LDA predicts that Se substituting for Sb (site 1 of 2) in Zn2Sn2AsSb3 [C2] (1 in 12) has a theoretical ε(lowest unoccupied) − ε(highest occupied) of 0.000 eV.

HSE06 predicts that a neutral Hf-on-Zr antisite (site 1 of 2) in Hf2Zr2MoC5 [R3m] (30-atom cell) (remark: doubtful: the cells may differ in a second way, such as a distortion that only some of them made, so their differences needn't come from the stated change) has a density of states N(E) averaged over approximately EF ± 0.4 eV of 0.129 states/eV per atom.

HSE06 gives a sheet of Ge2SeTe [P21/m] (2 layers) (remark: doubtful: the cells may differ in a second way, such as a distortion that only some of them made, so their differences needn't come from the stated change) a theoretical smallest direct gap of 0.739 eV.

HSE06 gives Al₄NP₃ [Amm2] a theoretical widest band gap in the vicinity of the Fermi level of 0.439 eV and a theoretical ε(lowest unoccupied) − ε(highest occupied) of 0.439 eV.

r²SCAN gives FeIr9Rh2 [P4/mmm] a density of states N(E) averaged over approximately EF ± 0.4 eV of 0.995 states/eV per atom, an electron spin polarization in an energy window around EF of 9.15 % and a maximum local spin moment of 3.261 μ_B.

GGA-PBEsol gives the (100) facet of CsGaP [Immm] (7.7 Å slab) a valence band maximum below the vacuum level of 3.56 eV.

MACE-MPA-0 (machine-learned potential) gives the (110) facet of delta-lithium metaaluminate (9.6 Å slab) a surface formation energy of 1.75 J m⁻².

GGA-PBEsol gives CsMo₃S₃ [P6₃/m] a theoretical ε(lowest unoccupied) − ε(highest occupied) of 0.000 eV.